DFT results

crystal & symmetry & case & theory & remark & energy relative to the ferromagnetic start [meV per Mn atom] \\
\hline
LaMn2Ge2 & I4/mmm, #139 & ferromagnetic (100) planes stacked antiferromagnetically & PBE & doubtful: it includes the strain energy of another functional's geometry & -111.8 \\